Simulation summary

- trigonal AlGa2As3 (P3m1, trigonal), at 1 GPa: r2SCAN meta-GGA lowest optical phonon at the zone centre (negative if imaginary) 62.86 cm⁻¹, mean lattice thermal conductivity at 300 K 40.09 W/(m K), lattice thermal conductivity across the c axis at 300 K 43.56 W/(m K), mean lattice thermal conductivity at 300 K with a single isotope of each element 40.76 W/(m K)
- tetragonal SbSO (I4/mmm, tetragonal): HISS lowest optical phonon at the zone centre (negative if imaginary) -141.4 cm⁻¹
- Cd6Te5Se (Cm), +0.75% biaxial strain in the (010) plane: MACE-MPA-0 (machine-learned potential) lowest optical phonon at the zone centre (negative if imaginary) 25.58 cm⁻¹
- tetragonal Al2InScN4 (P-4m2, tetragonal), at 5 GPa: DFT (PBEsol) lowest optical phonon at the zone centre (negative if imaginary) 113.3 cm⁻¹, mean lattice thermal conductivity at 300 K 59.27 W/(m K), lattice thermal conductivity across the c axis at 300 K 78.17 W/(m K), lattice thermal conductivity along the c axis at 300 K 21.45 W/(m K), mean lattice thermal conductivity at 300 K with a single isotope of each element 59.48 W/(m K)
- Pb2HgZn3O6 (P3m1): DFT (PBEsol) lowest optical phonon at the zone centre (negative if imaginary) -31.90 cm⁻¹
- LiZrRhPb (F-43m): r2SCAN meta-GGA lowest optical phonon at the zone centre (negative if imaginary) 145.2 cm⁻¹, mean electronic relative permittivity 18.41, long-wavelength refractive index (mean over directions) 4.290, birefringence (extraordinary less ordinary index) 0.000
- rhombohedral Sn2Si3 (R-3m, rhombohedral): r2SCAN meta-GGA lowest optical phonon at the zone centre (negative if imaginary) 44.11 cm⁻¹, mean lattice thermal conductivity at 300 K 35.98 W/(m K), lattice thermal conductivity across the c axis at 300 K 40.79 W/(m K), lattice thermal conductivity along the c axis at 300 K 26.34 W/(m K), mean lattice thermal conductivity at 300 K with a single isotope of each element 40.87 W/(m K)
- trigonal Sn2As2Te5 (P-3m1, trigonal), -1% biaxial strain in the (0001) plane: r2SCAN+rVV10 (remark: doubtful) lowest optical phonon at the zone centre (negative if imaginary) -25.09 cm⁻¹
- tetragonal CdAs2 (I4122, tetragonal), -4.5% biaxial strain in the (110) plane, other dimensions held: PET-OMat-S (machine-learned potential) lowest optical phonon at the zone centre (negative if imaginary) 37.65 cm⁻¹
- cubic Ag2Sb (Fm-3m, cubic): DFT (PBEsol) lowest optical phonon at the zone centre (negative if imaginary) 87.60 cm⁻¹
- tetragonal CaSr2BN3 (P4/mmm, tetragonal): SevenNet-l3i5 (machine-learned potential) lowest optical phonon at the zone centre (negative if imaginary) 64.33 cm⁻¹
- tetragonal ReRb2CsO4 (I-4, tetragonal): DFT (PBEsol) lowest optical phonon at the zone centre (negative if imaginary) 50.51 cm⁻¹, mean electronic relative permittivity 3.325, long-wavelength refractive index (mean over directions) 1.824, birefringence (extraordinary less ordinary index) -0.038